DFT results

According to HSE06 hybrid DFT, a Ge dangling bond (backed by three O) near the interface of nitrided GeO2 on Ge(001) (5.1 Å into the amorphous GeO2 from interface 1, total charge 0, reaction: Ge• + HCl → Ge-Cl + H) (remark: one path at one site in one model; the released atom ends up bonded, not free; not checked against measurements) has an initial-state energy, EIS, with the lone neutral dangling bond and HCl in the gas phase as the energy zero of 0.53 eV, an ETS relative to neutral DB + HCl(g) of 1.44 eV and an energy of the final state with respect to the neutral dangling bond plus free HCl of 0.25 eV.
At the r2SCAN+rVV10 level, a Si dangling bond back-bonded to three Si atoms near the Al₂O₃/Si(001) interface (0.5 Å into the Si from interface 2, the lower (001) face of Si against Al2O3, total charge 0, reaction: among the atoms of Si• + HCl, a step that breaks O-H) (remark: one path at one site in one model; the start was held apart, and is no minimum; the start differs between HSE06 and r2SCAN; not checked against measurements) shows an initial-state energy, EIS, with the lone neutral dangling bond and HCl in the gas phase as the energy zero of -0.21 eV.
According to HISS, an unsaturated bond on a Si atom bonded to three C atoms, close to the interface of Al₂O₃ on 4H-SiC(0001) (0.8 Å into the 4H-SiC from interface 1, the Si face, (0001), of 4H-SiC against Al2O3, total charge 0, reaction: Si• + HCl → Si-Cl + H) (remark: one path at one site in one model; the start was held apart, and is no minimum; not checked against measurements) has an initial-state energy, EIS, with the lone neutral dangling bond and HCl in the gas phase as the energy zero of 1.10 eV.